Simulation summary

| Compound | Case | Functional | Forming H-H bond distance [Å] | Forming H···H Mayer bond order |
|---|---|---|---|---|
| transition structure for gas-phase silyl-group transfer between GeH4 and SiH2Cl2 to form GeH3SiHCl2 and H2 | reaction path with spin multiplicity 1 | ωB97X-D3(BJ) | 1.19 | 0.25 |